Calculations on SnHg3STe3 (P3m1) with HSE06 yield a theoretical band gap of 0.00 eV.

With HSE06, we obtain for SrMg2Ag4 (I4/mmm) (+1% uniaxial strain along [110]) a theoretical band gap of 0.00 eV.

With HSE06+D3, we obtain for tungsten thiotetrabromide (WSBr4) (P-1) (at 0.5 GPa) a theoretical band gap of 2.21 eV.

Calculations on HfZrSn2As2 (I-4m2) with PBEsol yield a theoretical band gap of 0.00 eV.

With r2SCAN, we obtain for Ti4InN2S (P-6m2) (+2.4% biaxial strain in the (11-20) plane, other dimensions held) a theoretical band gap of 0.00 eV.

With WC, we obtain for CaLaPd2As2 (P-3m1) a theoretical band gap of 0.00 eV.

Calculations on C10H4Br2N4S4 (P21/c) (at 3 GPa) with HISS yield a theoretical band gap of 1.99 eV.

With rSCAN, we obtain for CdAl2O4 (P-42m) (on the lattice of CdGa2O4) a theoretical band gap of 2.50 eV.